DFT results

- Mo2SeS3 (P-6m2): r²SCAN+rVV10 F_vib including zero-point energy at 50 K 50 meV/atom, F_vib including zero-point energy at 100 K 49 meV/atom, F_vib including zero-point energy at 200 K 38 meV/atom, F_vib including zero-point energy at 298 K 19 meV/atom, F_vib including zero-point energy at 600 K -79 meV/atom, F_vib including zero-point energy at 1000 K -268 meV/atom